Computed values

At the TASK level, an O vacancy near the interface of amorphous Al2O3 on amorphous SiO2 (0.5 Å into the amorphous SiO2 from interface 1) (remark: one site in one model; a metastable level in HSE06; a lower state of another sort isn't counted; the same calculation in HSE06 missed its lab check) shows a Fermi level above the amorphous Al$_{2}$O$_{3}$ VBM at which charge states +2 and +1 have equal formation energy of 1.70 eV.
At the DFT-HSE06 level, an O vacancy near the interface between amorphous Al$_{2}$O$_{3}$ and bixbyite In$_{2}$O$_{3}$(001), Al$_{2}$O$_{3}$ on top (layer: amorphous Al$_{2}$O$_{3}$, distance from interface 2: 3.1 Å, bonded atoms: 3 Al) (remark: one site in one model; one charge is only metastable; not converged with the cell's size; a lower structure may be missing; this method missed its lab check) shows a Fermi level above the amorphous Al$_{2}$O$_{3}$ VBM at which charge states +2 and 0 have equal formation energy of 3.69 eV and a (+2/0) charge transition level below the CBM of amorphous Al$_{2}$O$_{3}$ of 1.75 eV.